Simulation summary

compound & symmetry & theory & remark & result \\
\hline
Mg$_{2}$YGa$_{4}$ & C2/c, No. 15 & BEEF-vdW & doubtful: it includes the strain energy of another functional's geometry & formation energy -0.31 eV per atom \\
TaNbCo2P2 & Pmn21 & r2SCAN & - & volume 12.5 Å³ per atom \\